Q: What does r2SCAN give for substitutional phosphorus on the aluminum site in aluminum nitride (charge state +2)?
A: The P self-force constant along the softest principal axis is 38.8 eV/Å², the on-site IFC of P (intermediate axis) is 40.2 eV/Å² and the P self-force constant along the stiffest principal axis is 40.2 eV/Å².

Q: What does PBEsol give for P on O's site in wurtzite ZnO (space group P63mc) (charge -1)?
A: The P self-force constant along the softest principal axis is 15.4 eV/Å², the on-site IFC of P (intermediate axis) is 15.5 eV/Å² and the P self-force constant along the stiffest principal axis is 15.5 eV/Å².

Task: estimate the HSE06 result for interstitial phosphorus in zinc-blende boron arsenide (charge state -1) (remark: from a small supercell, whose images affect the defect strongly).
Answer: P self-force constant along the softest principal axis 10.1 eV/Å², on-site IFC of P (intermediate axis) 24.2 eV/Å² and P self-force constant along the stiffest principal axis 31.8 eV/Å²

Q: What does PBEsol give for P on In's site in wurtzite InN (space group P63mc) (charge +2) (remark: the host's gap nearly or wholly closes in this functional)?
A: The P self-force constant along the softest principal axis is 29.0 eV/Å², the on-site IFC of P (intermediate axis) is 29.3 eV/Å² and the P self-force constant along the stiffest principal axis is 29.3 eV/Å².

Q: What does r2SCAN give for zinc-blende aluminum phosphide?
A: The diagonal element of the isotropic on-site force-constant matrix of P is 12.5 eV/Å².

Q: What does PBEsol give for substitutional phosphorus on the gallium site in gallium arsenide (defect charge +1, spin magnetic moment 1 μB) (remark: from a small supercell, whose images affect the defect strongly)?
A: The P self-force constant along the softest principal axis is 8.2 eV/Å², the on-site IFC of P (intermediate axis) is 8.2 eV/Å² and the P self-force constant along the stiffest principal axis is 8.9 eV/Å².

Task: estimate the r2SCAN result for substitutional phosphorus on the silicon site in 3C-silicon carbide (charge state +1).
Answer: diagonal element of the isotropic on-site force-constant matrix of P 30.5 eV/Å²

Task: estimate the HSE06 result for interstitial phosphorus in zinc-blende boron nitride (charge state +1).
Answer: P self-force constant along the softest principal axis 37.5 eV/Å², on-site IFC of P (intermediate axis) 47.8 eV/Å² and P self-force constant along the stiffest principal axis 51.3 eV/Å²